DFT results

compound	case	functional	remark	reaction energy for filling the oxygen vacancy with ½N2 (charge state 0 → -1, Fermi level at the CBM, negative if favorable) [eV]	reaction energy for filling the oxygen vacancy with ½N2 (charge state +2 → -1, Fermi level at the CBM, negative if favorable) [eV]
substitutional N at the O site in amorphous InGaZnO4 quenched at 3 K/ps	O position, pre-defect bond distances (Å): 1.85 (Ga), 1.96 (Zn), 2.16 (In), 2.38 (In)	DD-PBE0	a learned potential made the glass; not checked against measurements, and a related check on crystals missed; one site in one model	-0.75	-3.16